{"formula": "In4GaAl3N8", "sg": "Cm", "case": "+0.5% biaxial strain in the (001) plane", "xc": "DFT-PBE", "theoretical direct band gap [eV]": 0.706}
{"formula": "NaLi2Sc3N3Cl3", "sg": "Cm", "case": "+2.4% biaxial strain in the (010) plane", "xc": "DFT-HSE06", "theoretical direct band gap [eV]": 4.801}